## La7CaSi8Te24 (R3)
r²SCAN+rVV10 results
shear modulus: 9 GPa
Young's modulus: 24 GPa

## IrBaTe3 (Pnma)
r2SCAN results
shear modulus: 14 GPa
Young's modulus: 38 GPa

## Al3YSe6 (P-31c)
r2SCAN results
formation energy: -1.31 eV/atom

## Bi6Sr4O13 (Amm2)
HSE06 results
calculated band gap: 3.17 eV

## TiCo3Al2 (P-3m1)
r2SCAN results
largest atomic moment: 0.62 μB
magnetisation: 0.17 T
size of the spin polarisation at Fermi level: 90 %

## Al2MgO4 (Imma)
HSE06 results
calculated band gap: 6.68 eV

## YSc3C3 (P213)
r²SCAN+rVV10 results
density: 4.29 g/cm³
energy above competing phases: 45 meV/atom
cohesive energy: 6.30 eV/atom

## KTiON (P4/nmm)
r2SCAN results
volume: 14.8 Å³/atom

## Cd7Hg7GdLiTe8Se8 (P1)
r²SCAN+rVV10 results
density: 6.70 g/cm³
energy above competing phases: 83 meV/atom
cohesive energy: 2.47 eV/atom

## ZnAl2P2S (Pmn21)
r2SCAN results
energy above competing phases: 1 meV/atom

## AlRuLiSi(110) surface (F-43m)
the study of a molecule's splitting in DFT (r²SCAN, on a path from the gas that only a learned potential relaxed) results
remark: on (110)
barrier to splitting gaseous H2 in r2SCAN: 0 eV

## V4CrNaO12 (C2/c)
r²SCAN+U results
formation energy: -2.34 eV/atom

## Nb2SnO7(101) surface (C2/c)
r2SCAN results
surface energy: 1.06 J/m2

## Pd7Mn(331) surface (Fm-3m)
r2SCAN results
surface energy: 1.75 J/m2

## RuBaO3 (R-3m)
r2SCAN results
density: 6.76 g/cm³
energy above competing phases: 16 meV/atom
cohesive energy: 5.40 eV/atom

## CuAu-type GaCuS2
r²SCAN+rVV10 results
density: 4.47 g/cm³
energy above competing phases: 10 meV/atom
cohesive energy: 4.03 eV/atom
experiment: GaCuS2 (chalcopyrite, I-42d): density 4.35 g/cm³

## AlHoTeO6 (P312)
G₀W₀@r²SCAN results
remark: 4f levels left out
calculated band gap by G0W0: 6.47 eV

## Zn2SiS4 (Pnma), P_S
the study of a defect (r²SCAN, against HSE06's band edges) results
defect's formation energy in mid-gap, under the growth that favours it: 0.95 eV

## BaB5C2N2H3 (Cmc2_1)
HSE06 results
net magnetic moment: 0.00 μB/atom

## InTaF6 (R-3m)
r2SCAN results
shear modulus: 6 GPa
Young's modulus: 17 GPa

## GaZnAgS3 (Cm)
r²SCAN+rVV10 results
formation energy: -0.72 eV/atom

## Ga4PtRu2(001) surface (I4/mmm)
r2SCAN results
work function: 3.45 eV

## Pt5Te6 (R-3m)
r²SCAN+D4 results
density: 11.15 g/cm³
energy above competing phases: 0 meV/atom
states at Fermi level: 0.35 per eV per atom

## Bi10Pb13Te15 (C2/m)
r²SCAN+rVV10 results
net magnetic moment: 0.00 μB/atom

## Al4Ga7AgTi4 (P4/mmm)
r2SCAN results
calculated band gap: 0.00 eV

## Zn15GeS16(211) surface (I-43m)
r2SCAN results
remark: may be polar
surface energy: 0.63 J/m2

## antiperovskite Mg3AsN (Pm-3m), interstitial H
the study of a defect (r²SCAN, against HSE06's band edges) results
defect's formation energy in mid-gap, under the growth that favours it: 2.11 eV

## SrLi2B14 (P4/mbm)
HSE06 results
calculated least direct gap: 0.42 eV
calculated band gap with spin-orbit coupling: 0.42 eV

## Na8O8H6 (P-1)
HSE06 results
calculated band gap: 4.28 eV

## CdSe2O5 (P2_1/c)
HSE06 results
calculated least direct gap: 5.01 eV
calculated band gap with spin-orbit coupling: 4.82 eV

## V8NaS10 (Pm)
r2SCAN results
bulk modulus: 57 GPa

## Sc2BiLaO6 (Pmc2_1)
HSE06 results
calculated least direct gap: 4.59 eV
calculated band gap with spin-orbit coupling: 3.95 eV
density: 6.73 g/cm³
energy above competing phases: 46 meV/atom